Computed values

Calculations on a short-circuited metal-ferroelectric-metal capacitor with (001)-oriented Pca21 Hf0.5Zr0.5O2 and RuAl(110) electrodes (8 cation planes thick, ordered alloy, CsCl-type RuAl strained to fit the film, abrupt single-domain model, polarization counted from cubic fluorite, with 1/2 F added for each outermost cation at its top interface, polarized toward the top interface, at the interface that the polarization points toward) with r2SCAN+rVV10 (remark: not checked against measurements) yield a number of contacts per unit area between film O and electrode Al atoms of 5.0 per nm², a min. contact length (film O to electrode Al) of 1.79 Å, an average length of interfacial contacts between O atoms of the film and Al atoms of the electrode of 1.84 Å, a number of contacts per unit area between film O and electrode Ru atoms of 6.3 per nm², a min. contact length (film O to electrode Ru) of 2.16 Å and an average length of interfacial contacts between O atoms of the film and Ru atoms of the electrode of 2.25 Å.